First-principles data

[N12-SX] CdS3SeZn3 in #8, (010) slab, 3.9 Å film: theoretical Eg = 3.9 eV
[DFT-LDA] GaIn3Mg2O12Zn4 in #6: mean atomic volume = 12 Å^3/atom
[BLYP] OTi6 in #12: N(E) within ~0.4 eV of EF = 0.948 states/eV per atom
[GGA-PBEsol] Ge2La3Ni2 in #71: mean atomic volume = 23 Å^3/atom
[DFT-LDA] yttrium nickel borocarbide (YNi2B2C) in #139: N(E) within ~0.4 eV of EF = 0.420 states/eV per atom
[HLE16] orthorhombic CaGe2O5, gold dopant on a germanium site (6-fold site), 1 in 8: total spin moment per cell = 0.999 μ_B, highest spin magnetic moment among all atomic sites = 0.415 μ_B
[HISS] černýite (copper cadmium tin sulfide): theoretical HOMO-LUMO gap = 1.548 eV
[HSE12] In5N4P in R3m, (11-20) surface, 7.2 Å film: theoretical Eg = 1.2 eV